Formula & Symmetry & Case & Theory & Median energy of the optical transitions [eV] \\
\hline
monoclinic bismuth niobate & C2, monoclinic & - & DFT-PBEsol & 5.745 \\
LiCa2NS & P4/mmm & - & WC & 4.908 \\
tetragonal HgSrF$_4$ & P4/mmm, tetragonal & - & AK13 & 12.81 \\
rhombohedral tin diselenide & R$\bar{3}$m, rhombohedral & - & DFT (LDA) & 3.889 \\
trigonal potassium bismuth sulfide & P$\bar{3}$m1, trigonal & - & DFT-r2SCAN & 4.271 \\
tetragonal InAuBa$_2$O$_4$ & P4/mmm, tetragonal & - & rMGGAC & 7.311 \\
RbNaO & F-43m & - & MVS & 7.021 \\
RbKO & F-43m & - & HSE06+BSE & 5.692 \\
tetragonal Bi$_2$Mg$_2$Sr & I4/mmm, tetragonal & - & HSE06+BSE & 2.463 \\
tetragonal TlAuBa$_2$O$_4$ & P4/mmm, tetragonal & fixed Ba$_2$AuInO$_4$ cell & rMGGAC & 6.821 \\
tetragonal silver niobate & P4mm, tetragonal & - & SCAN & 5.771 \\
BeTe & P42/mnm & - & mBJ & 5.736 \\
rhombohedral AuYO$_2$ & R$\bar{3}$m, rhombohedral & - & mBJ & 7.225 \\
tetragonal Cs$_2$K$_2$SSe & P4mm, tetragonal & - & AK13 & 7.808 \\
trigonal PbSrLi$_2$As$_2$ & P$\bar{3}$m1, trigonal & fixed Li$_2$SrPbSb$_2$ cell & DFT-r2SCAN & 2.244 \\
tetragonal Sn$_2$SrS$_3$ & I4/mmm, tetragonal & fixed CaSn$_2$S$_3$ cell & DFT-r2SCAN & 2.078 \\
PbBiO2I & I4mm & - & rMGGAC & 5.944 \\
cubic double perovskite strontium aluminum niobate & - & - & DFT-HSE06 & 10.92 \\
α-silver gallium oxide & R$\bar{3}$m, rhombohedral & - & HSE06+BSE & 5.448 \\
tetragonal Rb$_2$NaKSe$_2$ & P4mm, tetragonal & - & HSE06+BSE & 4.072 \\
tetragonal Mg$_2$SrSb$_2$ & I4/mmm, tetragonal & - & DFT-PBEsol & 2.766 \\
SrMgAlNbO6 & F-43m & - & DD-RSH-CAM & 10.81 \\
trigonal YKS$_2$ & P$\bar{3}$m1, trigonal & fixed KBiS$_2$ cell & DFT-r2SCAN & 6.503 \\
Cl6 Na1 Rb2 Sc1 & Fm-3m & in the Rb2NaAlCl6 lattice & G0W0+BSE & 11.28 \\
tetragonal AlSb$_2$O$_4$Br & P4/mmm, tetragonal & - & r²SCAN+D4 & 6.150 \\
hexagonal AuNaF$_2$ & P6$_3$/mmc, hexagonal & - & DFT-PBEsol & 3.899 \\